First-principles data

free-standing ZrO2 slab (parent phase: tetragonal P42/nmc, orientation: (100), cation layers: 8), indexed on a 3.6 × 3.6 × 5.2 Å cell, with 1 × (O replaced by NH) on each face per 37 Å² cell by PBEsol on r2SCAN+rVV10 geometries (remark: not checked against measurements; it may have no barrier to the lower form; only metastable) => surface energy (mean of both faces, relative to the crystal and free NH3 and H2O at 0 K) 1.85 J/m2, energy relative to the bulk monoclinic (P21/c) phase and free NH3 and H2O at 0 K 618.8 meV per cation
a free-standing (001) film of 2 cation layers cut from monoclinic (P21/c) HfO2, with 2 × (O replaced by 2 F) on each face per 26 Å² cell by r2SCAN+rVV10 (remark: not checked against measurements) => surface energy (mean of both faces, relative to the crystal and free HF and H2O at 0 K) -0.98 J/m2, energy relative to the bulk monoclinic (P21/c) phase and free HF and H2O at 0 K -806.6 meV per cation, energy change from the bare film (per O replaced by 2 F, taking up HF and giving off H2O, negative if favorable) -2.653 eV, magnitude of the difference between its faces' vacuum levels 0.00 eV, change in ionisation energy from the bare film (from the bulk band edge, mean of both faces) 2.23 eV
NiSi2, (221) surface, fluorite structure, unreconstructed, terrace ending in a whole Si-Ni-Si layer, vicinal to (111), third lowest-energy edge termination in PBEsol at midway chemical potentials, whose least coordinated atom is Si with 4 neighbours, with 1 more Si atom per period than the crystal and its terraces would have by r2SCAN+rVV10 on rescaled PBEsol geometries (remark: not checked against measurements) => surface energy (chemical potentials midway between the pure elements' limits) 1.68 J/m2
CuAl2 (space group I4/mcm), (211) surface, outer planes as cut: Al/Al/Al/Cu at depths of 0.0/0.1/0.4/0.7 Å, axes: 6.0 × 6.0 × 4.9 Å by optB88-vdW//rev-vdW-DF2 (remark: not checked against measurements) => surface energy (at mid-range chemical potentials) 1.22 J/m2